Calculated properties

Task: estimate the PET-OMAD-S (machine-learned potential) result for rhombohedral CGeSn8 in R3m.
Answer: polycrystalline shear modulus in the Voigt-Reuss-Hill approximation 16.78 GPa, Hill Young's modulus E_H 44.97 GPa, C11 66.61 GPa, C12 33.94 GPa, C13 32.85 GPa and C33 94.11 GPa

Q: What does DFT (r2SCAN) give for rhombohedral CdCl6Na2Sn in R3?
A: The polycrystalline shear modulus in the Voigt-Reuss-Hill approximation is 9.90 GPa, the Hill Young's modulus E_H is 26.74 GPa, the C11 is 41.84 GPa, the C12 is 23.46 GPa and the C13 is 24.44 GPa.

Task: estimate the DFT (r2SCAN) result for rhombohedral F6HgNi in R-3.
Answer: polycrystalline shear modulus in the Voigt-Reuss-Hill approximation 14.80 GPa, Hill Young's modulus E_H 39.69 GPa, C11 61.73 GPa, C12 22.21 GPa and C13 34.69 GPa

Q: What does PET-OMat-S (machine-learned potential) give for Ca2ZnSi in Fm-3m?
A: The polycrystalline shear modulus in the Voigt-Reuss-Hill approximation is 29.82 GPa, the Hill Young's modulus E_H is 71.26 GPa, the C11 is 68.98 GPa, the C12 is 23.91 GPa, the C44 is 35.97 GPa and the Poisson's ratio from the Hill-averaged bulk and shear moduli is 0.195.

Task: estimate the rev-vdW-DF2 result for SnSi3O6 in R3.
Answer: polycrystalline shear modulus in the Voigt-Reuss-Hill approximation 26.98 GPa, Hill Young's modulus E_H 69.42 GPa, C11 224.7 GPa, C12 78.60 GPa and C13 8.21 GPa

Q: What does GFN1-xTB (tight binding) give for W3MoS6Se2 in P3m1?
A: The polycrystalline shear modulus in the Voigt-Reuss-Hill approximation is 34.49 GPa, the Hill Young's modulus E_H is 86.70 GPa, the C11 is 186.9 GPa, the C12 is 34.93 GPa and the C13 is 13.17 GPa.

Q: What does MACE-MPA-0 (machine-learned potential) give for CrCo5 in Cmmm?
A: The polycrystalline shear modulus in the Voigt-Reuss-Hill approximation is 114.7 GPa, the Hill Young's modulus E_H is 289.2 GPa, the Poisson's ratio from the Hill-averaged bulk and shear moduli is 0.261, the polycrystalline longitudinal sound velocity is 6.332 km/s, the polycrystalline shear wave velocity is 3.600 km/s and the Debye temperature derived from elastic moduli is 538.3 K.

Task: estimate the MACE-MPA-0+D3(BJ) (machine-learned potential) result for rhombohedral Be2Pb2S3Se in R3m (remark: doubtful: it relaxed to a cell whose proportions differ from the given one's by over 8%).
Answer: polycrystalline shear modulus in the Voigt-Reuss-Hill approximation 11.52 GPa, Hill Young's modulus E_H 31.05 GPa, C11 83.53 GPa, C12 42.75 GPa, C13 10.77 GPa and C33 42.07 GPa

Task: estimate the SevenNet-0 (machine-learned potential) result for Rh3Co4Ti in Pmm2.
Answer: polycrystalline shear modulus in the Voigt-Reuss-Hill approximation 33.61 GPa, Hill Young's modulus E_H 94.77 GPa, Poisson's ratio from the Hill-averaged bulk and shear moduli 0.410, polycrystalline longitudinal sound velocity 4.763 km/s, polycrystalline shear wave velocity 1.861 km/s and Debye temperature derived from elastic moduli 269.4 K

Task: estimate the MEAM (force field) result for Mn3Co4 in I4mm.
Answer: polycrystalline shear modulus in the Voigt-Reuss-Hill approximation 35.10 GPa, Hill Young's modulus E_H 98.70 GPa, energy relative to the I4/mmm phase 28.42 meV per atom, Poisson's ratio from the Hill-averaged bulk and shear moduli 0.406, polycrystalline longitudinal sound velocity 5.164 km/s and polycrystalline shear wave velocity 2.053 km/s

Q: What does GFN1-xTB (tight binding) give for Ag8Sn in I4/mmm?
A: The polycrystalline shear modulus in the Voigt-Reuss-Hill approximation is 28.21 GPa, the Hill Young's modulus E_H is 78.82 GPa, the C11 is 174.7 GPa, the C12 is 95.66 GPa, the C13 is 113.2 GPa and the C33 is 154.2 GPa.

Task: estimate the hybrid DFT (HSE06) result for MnAl2SnO6 in R3.
Answer: polycrystalline shear modulus in the Voigt-Reuss-Hill approximation 105.0 GPa, Hill Young's modulus E_H 267.6 GPa, C11 392.2 GPa, C12 164.2 GPa, C13 98.40 GPa and C33 304.6 GPa